r²SCAN+rVV10 run on Cu ad-cluster of 6 atoms on Cu(100), non-reacted adsorption configuration (remark: this method missed its lab check; a larger cell may hold a lower, longer shape) finished: energy of the heaped or upright form less the flat-lying form = 0.76 eV
PBEsol run on 6-atom copper cluster supported on monolayer SnS2 in the 1T phase, non-reacted adsorption configuration (remark: the same calculation in r2SCAN+rVV10 missed its lab check; a larger cell may hold a lower, longer shape; rests on an intact structure that is metastable against reacting with the surface; the flat form isn't level) finished: energy of the heaped or upright form less the flat-lying form = -0.42 eV